PaPtCu (space group P63/mmc) | r2SCAN meta-GGA | unscreened Drude plasma energy 3.33 eV | lowest of the three principal unscreened plasma energies 2.90 eV | lowest plasmon energy 13.58 eV | solar absorptivity of the opaque material 44 % | T$_{lum}$ (film thickness 10 nm) 21 % | spectral extent of optical hyperbolicity 0.00 eV